DFT results

crystal; space group; system; functional; calculated band gap Eg [eV]
C3H7PO2; P-1; at 1 GPa; r²SCAN+D3(BJ); 4.35